{"compound": "trigonal InGaTe", "space_group": "P3m1", "system": "-1% axial strain in the [0001] direction", "method": "vdW-DF3-opt2", "mean atomic volume [Å³ per atom]": 28}